Computed values

compound, space group, system, method, remark, result
trigonal HfWN2, P-3m1, -, WC, -, electronic density of states near the Fermi level (within about 0.2 eV) 0.211 states/eV per atom; mean Fermi velocity ⟨vF⟩ 4.372 10⁵ m/s
B2 ZrCu, -, +1.5% isotropic strain within the (001) plane, PBE+SOC, -, electronic density of states near the Fermi level (within about 0.2 eV) 1.390 states/eV per atom; mean Fermi velocity ⟨vF⟩ 2.941 10⁵ m/s
TiVO4, I-4m2, started as F222, PBEsol, -, electronic density of states near the Fermi level (within about 0.2 eV) 0.515 states/eV per atom; spin polarization near the Fermi level 88.85 %; maximum local spin moment 0.720 μB; relative total energy (Pmn21 phase taken as zero) -36.50 meV/atom
monoclinic CoNi3GeSi3, Pm, under 1.5 GPa, PW91, -, electronic density of states near the Fermi level (within about 0.2 eV) 0.272 states/eV per atom
monoclinic SnWSe4, P2/m, -, r2SCAN+rVV10, -, electronic density of states near the Fermi level (within about 0.2 eV) 0.337 states/eV per atom
rhombohedral cadmium tin diphosphide (CdSnP2), R3m, -2.4% axial strain along [1-100] at fixed cross-section, PBE+D3(BJ), -, electronic density of states near the Fermi level (within about 0.2 eV) 0.120 states/eV per atom
monoclinic Ir2Pt2GeSi3, Pm, +3% axial strain along [100] at fixed cross-section, vdW-DF, -, electronic density of states near the Fermi level (within about 0.2 eV) 0.200 states/eV per atom
Ta3Nb2C5, R-3m, +1% biaxial strain in the (0001) plane, revPBE, -, electronic density of states near the Fermi level (within about 0.2 eV) 0.346 states/eV per atom
rhombohedral CdZnO2, R-3m, -, LDA, -, electronic density of states near the Fermi level (within about 0.2 eV) 0.013 states/eV per atom
orthorhombic Ag3Zn3Pb2, Pmm2, -, PBEsol, -, electronic density of states near the Fermi level (within about 0.2 eV) 0.329 states/eV per atom
PdTeSe, P3m1, -1% biaxial strain in the (11-20) plane, r2SCAN, -, electronic density of states near the Fermi level (within about 0.2 eV) 0.464 states/eV per atom
rhombohedral Lu2PBi, R-3m, -, SCAN, -, electronic density of states near the Fermi level (within about 0.2 eV) 0.278 states/eV per atom; mean Fermi velocity ⟨vF⟩ 6.053 10⁵ m/s
tetragonal Fe3CoMnNi, P4mm, [001]–[110] shear strain: +3.6%, LDA, doubtful, electronic density of states near the Fermi level (within about 0.2 eV) 1.579 states/eV per atom
Ti2Te3S, -, isolated sheet, r2SCAN, -, electronic density of states near the Fermi level (within about 0.2 eV) 0.475 states/eV per atom
CoRhAl, P3m1, -, PW91, -, electronic density of states near the Fermi level (within about 0.2 eV) 0.863 states/eV per atom; mean Fermi velocity ⟨vF⟩ 2.994 10⁵ m/s; spin polarization near the Fermi level -34.76 %; maximum local spin moment 0.960 μB
tetragonal ZrWTe8, P422, -, revPBE, -, electronic density of states near the Fermi level (within about 0.2 eV) 0.286 states/eV per atom